Computed values

r²SCAN run on K2MnGeF6 in No. 148 finished: formation energy = -2.73 eV per atom